compound; space group; theory; E_form [eV/atom]
MgTiRuIr; #216; PBEsol; -0.5
Hf3TaN4; #123; HSE06; -1.5